Calculated properties

[r2SCAN+rVV10] Ge5SbTe4 in I4/mmm: theoretical density = 6.47 g/cm3
[r2SCAN+U] BiCr4Cu3O12 in No. 204: number of electrons in occupied 3d states per Cr atom = 4.0, centroid of the occupied Cr 3d PDOS (E_F = 0) = -3.16 eV, number of electrons in occupied 2p states per O atom = 5.0, centroid of the occupied O 2p PDOS (E_F = 0) = -3.67 eV
[DFT (r2SCAN)] CuIr2MgSc4 in No. 166: imaginary part of the interband dielectric function at 0.5 eV = 55, imaginary part of the interband dielectric function at 0.75 eV = 40, imaginary part of the interband dielectric function at 1 eV = 30, imaginary part of the interband dielectric function at 1.25 eV = 17, imaginary part of the interband dielectric function at 1.5 eV = 11, imaginary part of the interband dielectric function at 2 eV = 12
[DFT (r2SCAN)] Au4GaMgZn2 in No. 166: imaginary part of the interband dielectric function at 3 eV = 6.6, imaginary part of the interband dielectric function at 5 eV = 2.9
[DFT (r2SCAN)] Rb2KCmF6 in No. 14: average Bader charge of Rb = 0.91 e, average Bader charge of K = 0.89 e, average QTAIM charge on Cm = 2.27 e, average Bader charge of F = -0.83 e
[DFT (r2SCAN)] PtRhSi2Sr in No. 119: C11 = 182 GPa, C12 = 54.8 GPa, C13 = 73.4 GPa, C33 = 130 GPa, C44 = 86.0 GPa, C66 = 13.3 GPa
[hybrid DFT (HSE06)] Li3Gd(BO3)2 in P21/c: calculated E_g^dir = 6.92 eV
[r2SCAN+rVV10] C6H8Cl4N4Pd in No. 14: energy above the convex hull = 209 meV per atom, E_coh = 4.34 eV atom⁻¹, theoretical density = 2.35 g/cm3
[r2SCAN+rVV10] AcCaCl6K in No. 163: energy above the convex hull = 101 meV per atom, E_coh = 4.33 eV atom⁻¹, theoretical density = 2.92 g/cm3, SOC-corrected formation energy = -2.682 eV atom⁻¹
[r2SCAN+rVV10 shifted to the HSE06 gap] C10H13N2O7Re in P-1: refractive index for 589 nm light polarised at an angle of 25° to the b-axis = 1.77, refractive index n at 34° from [100] (λ = 589 nm) = 1.84, refractive index at 589 nm at 52° to the c axis = 1.86
[DFT (r2SCAN)] C2HfZr2 in No. 15: mean Bader atomic volume of hafnium = 16.3 Å³, mean Bader atomic volume of zirconium = 15.5 Å³, mean Bader atomic volume of carbon = 15.0 Å³
[DFT (r2SCAN)] TiPdCuAl in F-43m: N(E_F) = 0.45 per eV per atom